DFT results

Compound & Symmetry & System & Method & Remark & Result \\
\hline
TaVC2 & R-3m & - & r²SCAN & - & per-axis rms displacement of Ta atoms from equilibrium at 298 K 0.050 angstrom; per-axis rms displacement of V atoms from equilibrium at 298 K 0.061 angstrom; per-axis rms displacement of C atoms from equilibrium at 298 K 0.056 angstrom \\
Cu2CdSiSe4 & Pmn21 & - & r²SCAN & signs depend on the cell's orientation & nonlinear optical coefficient d$_{33}$ -31.9 pm/V; nonlinear optical coefficient d$_{32}$ 9.77 pm/V; nonlinear optical coefficient d$_{31}$ 9.73 pm/V \\
F6 Hf1 V1 & Fm$\bar{3}$m, no. 225 & - & r2SCAN+U and HSE06 & has imaginary modes & total (electronic + ionic) dielectric constant 4.3 \\
BaMg2V2O8 & R-3 & at 300 K & r²SCAN & - & ω at 50% κ$_{ph}$ accumulation (100 nm grains) 120 cm^-1; ω at 90% κ$_{ph}$ accumulation (100 nm grains) 346 cm^-1 \\